Calculated properties

According to DFT (PBE), orthorhombic Zr₃HfO₈ (Pmm2, orthorhombic) (+2% biaxial strain in the (010) plane) has a lowest ω_opt(Γ) (< 0 if imaginary) of -75.17 cm⁻¹.